c-indium oxide, Pd_In center, charge 0, spin 1/2, on the In site with 6 O at a mean 2.18 Å, about Ci symmetry, nucleus: In with 6 O at 2.13 to 2.23 Å, 3.32 Å from the atom with the most spin, mean of 2 alike
functional: r2SCAN on HSE06 geometries
remark: rough, as it's sensitive to the k-mesh; the isotropic part lacks core polarization
isotropic part of the ¹¹⁵In hyperfine interaction: -12.8 MHz
anisotropic ¹¹⁵In hyperfine interaction constant b (A∥ = a + 2b): 0.21 MHz

indium phosphide, In_P center, charge +3, spin 1/2, about Cs symmetry, nucleus: In with 3 P at 2.49 to 2.56 Å and 1 In at 2.87 Å, 2.87 Å from the atom with the most spin, mean of 2 alike
functional: r2SCAN on HSE06 geometries
remark: this charge is never the stable one; the isotropic part lacks core polarization; in a test radical the isotropic part was over 25% off the all-electron value
isotropic part of the ¹¹⁵In hyperfine interaction: 166 MHz
anisotropic ¹¹⁵In hyperfine interaction constant b (A∥ = a + 2b): 68.6 MHz